DFT results

ωB97M-V/SMD//B3LYP-D4 with 12 explicit outer waters predicts that the aqueous-phase ligand exchange between [Ta(H3SiO4)(OH)4(H2O)] and H4SiO4 yielding [Ta(H3SiO4)2(OH)3(H2O)] + H2O (ligand, in any protonation state: silicate) (remark: not checked against measurements, and ωB97M-V/SMD's mean absolute error on binding constants is 1.8 log units) has a log K at 25 °C of -1.0 and a standard free energy of reaction (ΔG°_r, 25 °C) of 5.9 kJ/mol.
ωB97M-V/SMD//B3LYP-D4 with 12 explicit outer waters predicts that the binding of neutral C2H4O2 to [Zr(C2H3O2)(OH)3(H2O)2] in water yielding [Zr(C2H3O2)2(OH)2(H2O)] and 2 H2O (ligand, in any protonation state: acetate) (remark: not checked against measurements, and ωB97M-V/SMD's mean absolute error on binding constants is 1.8 log units) has a log K at 25 °C of 2.7 and a standard free energy of reaction (ΔG°_r, 25 °C) of -15.6 kJ/mol.
ωB97M-V/SMD//B3LYP-D4 with no outer waters gives complex formation in water (HF + [MoO3F(OH)]²⁻ → [MoO3F2(H2O)]²⁻) (remark: not checked against measurements, and ωB97M-V/SMD's mean absolute error on binding constants is 8.1 log units) a log K at 25 °C of 5.0 and a standard free energy of reaction (ΔG°_r, 25 °C) of -28.5 kJ/mol.
PBE0-D3(BJ)/SMD//B3LYP-D4 with 12 explicit outer waters gives the aqueous equilibrium [Hf(OH)4(H2O)2] + HSO4⁻ + H⁺ ⇌ [Hf(SO4)(OH)2(H2O)3] + H2O (ligand, in any protonation state: sulfate) (remark: not checked against measurements, and ωB97M-V/SMD's mean absolute error on binding constants is 1.8 log units) a log K at 25 °C of 10.5.
DLPNO-CCSD(T)/CBS//B3LYP-D4 plus ωB97M-V/SMD solvation with no outer waters predicts that the binding of neutral C5H8O2 to [Zr(OH)4(H2O)2] in water yielding [Zr(C5H7O2)(OH)3(H2O)] and 2 H2O (ligand, in any protonation state: acetylacetonate) (remark: not checked against measurements, and ωB97M-V/SMD's mean absolute error on binding constants is 8.1 log units) has a log K at 25 °C of 7.1.
ωB97M-V/C-PCM//B3LYP-D4 with no outer waters and a literature proton hydration energy predicts that the reaction [NbO(OH)3(H2O)2] + NO3⁻ + H⁺ ⇌ [NbO(NO3)(OH)2(H2O)2] + H2O in aqueous solution (ligand, in any protonation state: nitrate) (remark: not checked against measurements, and ωB97M-V/SMD's mean absolute error on binding constants is 8.1 log units) has a log K at 25 °C of -0.5.
DLPNO-CCSD(T)/CBS//B3LYP-D4 plus ωB97M-V/SMD solvation with no outer waters predicts that the aqueous equilibrium [Sn(OH)4(H2O)2] + NH2OH ⇌ [Sn(NH2OH)(OH)4(H2O)] + H2O (ligand, in any protonation state: hydroxylamine) (remark: not checked against measurements, and ωB97M-V/SMD's mean absolute error on binding constants is 8.1 log units) has a log K at 25 °C of 3.5.
ωB97M-V/SMD//B3LYP-D4 with 12 explicit outer waters plus a DLPNO-CCSD(T) correction found without them gives the aqueous equilibrium [MoO3(OH)]⁻ + C4H6O6 ⇌ [MoO2(C4H4O6)(OH)(H2O)]⁻ (ligand, in any protonation state: L-tartrate) (remark: not checked against measurements, and ωB97M-V/SMD's mean absolute error on binding constants is 1.8 log units) a log K at 25 °C of 2.6.
PBE0-D3(BJ)/SMD//B3LYP-D4 with no outer waters gives [Hf(OH)2(H2O)6]²⁺ + C2H5NO2 = [Hf(C2H5NO2)(OH)2(H2O)3]²⁺ + 3 H2O (aqueous) (ligand, in any protonation state: glycinate) (remark: not checked against measurements, and ωB97M-V/SMD's mean absolute error on binding constants is 8.1 log units) a log K at 25 °C of 9.2.
ωB97M-V/C-PCM//B3LYP-D4 with no outer waters predicts that the aqueous-phase ligand exchange between [VO(OH)3] and C6H6O2 yielding [VO(C6H5O2)(OH)2] + H2O (ligand, in any protonation state: catecholate) (remark: not checked against measurements, and ωB97M-V/SMD's mean absolute error on binding constants is 8.1 log units) has a log K at 25 °C of -1.9.
ωB97M-V/SMD//B3LYP-D4 with no outer waters gives the binding of neutral C6H8O7 to [NbO(OH)3(H2O)2] in water yielding [Nb(C6H6O7)(OH)3] and 3 H2O (ligand, in any protonation state: citrate) (remark: not checked against measurements, and ωB97M-V/SMD's mean absolute error on binding constants is 8.1 log units) a log K at 25 °C of 8.1 and a standard free energy of reaction (ΔG°_r, 25 °C) of -46.1 kJ/mol.
ωB97M-V/SMD//B3LYP-D4 with no outer waters and a literature proton hydration energy predicts that the reaction [PtCl(OH)5]²⁻ + Cl⁻ + H⁺ ⇌ [PtCl2(OH)4]²⁻ + H2O in aqueous solution (remark: not checked against measurements, and ωB97M-V/SMD's mean absolute error on binding constants is 8.1 log units) has a log K at 25 °C of 13.5 and a standard free energy of reaction (ΔG°_r, 25 °C) of -77.2 kJ/mol.